DFT results

At the DD-r²SCAN level, a pair made of a C dopant on a N site and a P dopant on a Si site in sinoite (Si2N2O) (ground-state configuration in each charge state) (remark: not checked against measurements) shows a relaxation volume (charge 0) of -0.9 Å³, a slope of the formation energy with tensile biaxial strain in the (001) plane (charge 0) of 36 meV/% and a slope of the formation energy with tensile strain under uniaxial stress along [100] (charge 0) of 29 meV/%.

According to r2SCAN, a pair made of a P dopant on a Si site and a C self-interstitial in 4H-SiC (ground-state configuration in each charge state) (remark: not checked against measurements) has a relaxation volume (charge -1, Fermi level at the valence band top) of 10.4 Å³, a relaxation volume (charge -1, Fermi level at the conduction band bottom) of 10.0 Å³, a slope of the formation energy with tensile biaxial strain in the (001) plane (charge -1, Fermi level at the valence band top) of -339 meV/%, a slope of the formation energy with tensile strain under uniaxial stress along [100] (charge -1, Fermi level at the valence band top, minimum over orientations) of -234 meV/% and a slope of the formation energy with tensile strain under uniaxial stress along [100] (charge -1, Fermi level at the valence band top, maximum over orientations) of 61 meV/%.